DFT results

amorphous Al2O3 with a surface OH density of 7.2 nm⁻², surface Al atom (bonded to 5 O; 3.6 Å below the adsorbate-free surface's top heavy atom) beside intact adsorbed Ti(OiPr)4, coverage 0.45 per nm²
functional: PBEsol ΔSCF on r²SCAN+rVV10 geometries
remark: its lab check passed, but had no case like this; one small patch, and a learned potential made the glass; the surface is metastable, as it has a lower form; a bond of the surface opens
Al 2p3/2 relative binding energy (substrate line set to zero): 0.11 eV

F/AlN(0001) at θ = 0.75 F per surface Al, surface Al atom (bonded to F and 3 N; 1.7 Å below the adsorbate-free surface's top heavy atom; one of 3 alike) beside intact adsorbed ZnEt2, coverage 1.00 per nm²
functional: HSE06 ΔSCF on r²SCAN+rVV10 geometries
remark: its lab check passed, but had no case like this; the slab has an unscreened polarization field; the slab's own field lowers the top's lines by roughly 0.55 eV against the substrate's; at best metastable, as a reacted form is lower; a bond of the surface opens
Al 2p3/2 relative binding energy (substrate line set to zero): -0.34 eV